Calculated properties

Compound	Symmetry	Case	Functional	Remark	Result
InO$_6$ScY$_2$	R$\bar{3}$	-	DFT (PBEsol)	-	strong-absorption edge at α = 10 × 10⁴ cm⁻¹ 4.874 eV; R at 589 nm 13.88 %; real refractive index (589 nm) 2.188; imaginary part of the refractive index at 589 nm 0.000; real refractive index (193 nm) 2.450; imaginary part of the refractive index at 193 nm 1.320
HfTiCoIn	P4mm	-	DFT (r2SCAN)	-	theoretical energy band gap 0.00 eV
Ge$_3$VW$_4$	I4/mcm	-0.75% isotropic strain within the (001) plane	DFT (PBEsol)	-	mean atomic volume 14.5 Å3/atom
Ba2NiAs2	I4/mmm	-	DFT (r2SCAN)	doubtful	formation energy from the elements -0.84 eV per atom